DFT results

| Formula | Symmetry | Theory | Result |
|---|---|---|---|
| D022 Pd$_{3}$Nb | I4/mmm | optB86b-vdW | average DOS within approximately ±0.2 eV of the Fermi level 0.494 states/eV per atom; average v$_{F}$ 4.464 10⁵ m/s |
| GaZn$_{2}$Cd | P4/mmm | WC | average DOS within approximately ±0.2 eV of the Fermi level 0.262 states/eV per atom |